First-principles data

Q: What does r2SCAN+rVV10 give for GeSi11C12 [P3m1]?
A: The calculated bandgap energy is 1.7 eV.

Q: What does r²SCAN give for a He interstitial defect (He<sub>i</sub>) in Hf<sub>10</sub>Ga<sub>7</sub> [P-31m] (remark: in a cell of 17 atoms)?
A: The binding energy E<sub>b</sub> of one inserted He atom is -1.76 eV and the effective volume of one added helium atom is 4.4 Å³.

Task: estimate the HSE06+D3 result for ZnBeTeSe [R3m].
Answer: V/N 22 Å3/atom

Q: What does the study of adsorption in HSE06 (starting from r2SCAN's structures) give for the (0001) face of Cu<sub>5</sub>S<sub>3</sub> [P6<sub>3</sub>/mmc]?
A: The hydrogen adsorption energy calculated with the HSE06 hybrid functional is -0.36 eV.

Task: estimate the r²SCAN result for Ac<sub>5</sub>Th<sub>3</sub>Ti<sub>4</sub>N<sub>14</sub> [P4mm].
Answer: magnetization M 0.0 Bohr magnetons per atom

Task: estimate the r2SCAN+rVV10 result for Ac2MgZrTe6 [P21/c].
Answer: modulus of rigidity (G) 22 GPa and tensile modulus 57 GPa

Q: What does HSE give for lanthanum yttriate [C2]?
A: The calculated minimum vertical gap between the valence and conduction bands is 5.04 eV, the calculated band gap including spin-orbit coupling is 4.85 eV, the volumetric mass density is 5.55 g/cc and the decomposition energy (negative if stable) is 27 meV atom⁻¹.

Task: estimate the r²SCAN result for Pt4HgSn7H [R3m] (no spin).
Answer: V/N 21 Å3/atom

Task: estimate the r²SCAN result for Pt<sub>3</sub>Ti<sub>2</sub>Ta<sub>2</sub>O<sub>12</sub> [Pn-3].
Answer: V/N 11 Å3/atom

Task: estimate the r²SCAN result for Ni<sub>2</sub>Pt [P2<sub>1</sub>/m].
Answer: largest atomic magnetic moment 0.99 μ_B, volume magnetization μ<sub>0M</sub> 0.63 T, magnitude of the spin polarisation P at the Fermi energy 63 % and energetic preference for ferromagnetism over the lowest-lying alternative ordering 14.2 meV per magnetic atom

Q: What does r2SCAN+rVV10 give for Ag<sub>3</sub>S [P-31m]?
A: The volumetric mass density is 7.74 g/cc, the decomposition energy (negative if stable) is 81 meV atom⁻¹, the E<sub>coh</sub> is 3.15 eV atom⁻¹ and the total DOS at the Fermi energy is 0.05 per eV per atom.

Q: What does r²SCAN give for B<sub>9</sub>C<sub>2</sub>N<sub>9</sub> [Pm]?
A: The V/N is 9 Å3/atom.

Q: What does r²SCAN give for LaRu<sub>2</sub>SnN [Cmcm]?
A: The calculated bandgap energy is 0.0 eV.

Task: estimate the r2SCAN+U result for Na<sub>3</sub>WO<sub>5</sub> [P2<sub>1</sub>/c].
Answer: volumetric mass density 4.03 g/cc and decomposition energy (negative if stable) 137 meV atom⁻¹

Q: What does band alignment in G0W0 (on r2SCAN's bands) give for the (110) face of zinc-blende aluminum monophosphide (atoms: as cut)?
A: The G0W0 ionization potential is 6.17 eV.

Q: What does r²SCAN give for GdAg<sub>18</sub>Rh<sub>5</sub>F<sub>36</sub> [P-1]?
A: The volumetric mass density is 6.51 g/cc, the decomposition energy (negative if stable) is 14 meV atom⁻¹ and the E<sub>coh</sub> is 3.52 eV atom⁻¹.